[r2SCAN+rVV10] a-SiO2 with 4.1 surface OH sites per nm², band of the Si-O stretch of O bonded to Hf and Si (mixed with the motion of the slab's own bonds; the lower in wavenumber of 2 such; one mode per cell) at the reacting site before the step O-H* + (O)2Hf(C5H5)(NMe2)* → (O)3Hf(C5H5)* + HNMe2 (earlier: HfCp(NMe2)3 binds at O-H and loses NMe2 as HNMe2, then the grafted group loses NMe2 as HNMe2 to another O-H), 1.5 nm² cell (remark: not checked against measurements; one small patch, and a learned potential made the glass): infrared band strength per cell for out-of-plane polarisation = 0.4 km/mol